monoclinic Sb$_2$STe$_2$ (space group Cm)
functional: r²SCAN+D3(BJ)
hole mass (harmonic mean over directions): 0.209 m_e

hexagonal MgZn$_2$O$_3$ (space group P6$_3$mc), at 6 GPa
functional: PW91
hole mass (harmonic mean over directions): 0.720 m_e

monoclinic ordered Sn$_{0.875}$Ge$_{0.125}$O (space group Cm)
functional: r²SCAN
hole mass (harmonic mean over directions): 0.978 m_e

monoclinic ScIn$_4$Al$_3$N$_8$ (space group Pm)
functional: LDA
hole mass (harmonic mean over directions): 0.632 m_e